First-principles data

crystal	space group	case	theory	result	experimental value
4H diamond (C)	P6₃/mmc	+1.6% axial strain in the [0001] direction	PBEsol	length of lattice vector a 2.506 Å; c 8.403 Å; calculated density 3.490 g cm⁻³; average nearest-neighbor distance 1.540 Å; shortest C nearest-neighbour distance 1.540 Å; maximum first-shell bond length around carbon 1.587 Å	unstrained C (lonsdaleite, P63/mmc): density = 3.51 g/cm³
LaTiTaO₆	P312	-	PBE	length of lattice vector a 5.251 Å; c 5.195 Å; calculated density 6.207 g cm⁻³; average nearest-neighbor distance 2.035 Å	-
NbW3S8	Imm2	-3% biaxial strain in the (010) plane	r2SCAN+D3(BJ)	length of lattice vector a 3.114 Å; b-axis lattice constant 24.70 Å; c 5.400 Å; calculated density 7.203 g cm⁻³; average nearest-neighbor distance 2.393 Å; shortest S nearest-neighbour distance 2.387 Å	-
TaNb₃N₄	R3̄m	-	PBE	length of lattice vector a 3.130 Å; c 30.54 Å; calculated density 9.915 g cm⁻³; average nearest-neighbor distance 2.201 Å	-